Computed values

Within HSE, LaYGe2 (#38) (remark: doubtful: it includes the strain energy of another functional's geometry) is found to have a heat of formation of -0.94 eV per atom.

Within rev-vdW-DF2, Ti2RhN (#166) (remark: doubtful: it includes the strain energy of another functional's geometry) is found to have a heat of formation of -1.29 eV per atom.

Within MS1, ordered AlSb0.25P0.75 (#4) is found to have a heat of formation of -0.41 eV per atom.

Within SOGGA, Hf4PtRh (P4/mmm) is found to have a heat of formation of -0.68 eV per atom.

CaRu2S5O (#8) was studied in HSE, where its heat of formation equals -0.74 eV per atom.

Within r2SCAN+D3(BJ), Hf2ZrVN4 (#47) is found to have a heat of formation of -1.81 eV per atom.

AuAgCu (I4mm) was studied in DFT-LDA (remark: doubtful: it includes the strain energy of another functional's geometry), where its heat of formation equals 0.02 eV per atom.

Within PET-OMAD-S (machine-learned potential), InBP2 (#26) is found to have a heat of formation of -0.06 eV per atom.

Within MS-B86bl, TiV2MoO6 (#146) (remark: doubtful: it includes the strain energy of another functional's geometry) is found to have a heat of formation of -2.22 eV per atom.

YMg3Pt4Sb4 (#215) was studied in TPSS (remark: doubtful: it includes the strain energy of another functional's geometry), where its heat of formation equals -0.76 eV per atom.

BaPtAuIn (#160) was studied in r²SCAN, where its heat of formation equals -0.72 eV per atom.

Within rev-vdW-DF2, Ca2CdAsSb (Cmc21) (remark: doubtful: it includes the strain energy of another functional's geometry) is found to have a heat of formation of -0.89 eV per atom.